Computed values

Within PBEsol, Mn2Co3GaS8 [R-3m] (remark: not the ground state) is found to have a N(E) within ~0.4 eV of EF of 0.483 states/eV per atom, a spin polarisation near the Fermi level of -5.27 %, a Hill-averaged shear modulus GH of 39.70 GPa, a polycrystalline Young's modulus (Hill) of 102.7 GPa, an elastic stiffness constant C11 of 137.6 GPa and an elastic stiffness constant C12 of 55.74 GPa.
Within rMS-RPBEl, the scandium tin carbide Sc3SnC2 [P6_3/mmc, No. 194] is found to have a N(E) within ~0.4 eV of EF of 0.552 states/eV per atom.
ordered HfS1.25Te0.75 [P3m1, No. 156] was studied in LDA, where its N(E) within ~0.4 eV of EF equals 0.248 states/eV per atom.
the tantalum chromium aluminum carbide TaCr2AlC2 [P6_3/mmc, No. 194] was studied in HSE06, where its N(E) within ~0.4 eV of EF equals 0.191 states/eV per atom, its spin polarisation near the Fermi level equals 5.16 %, its Hill-averaged shear modulus GH equals 124.8 GPa, its polycrystalline Young's modulus (Hill) equals 297.7 GPa, its elastic stiffness constant C11 equals 366.1 GPa and its elastic stiffness constant C12 equals 105.0 GPa.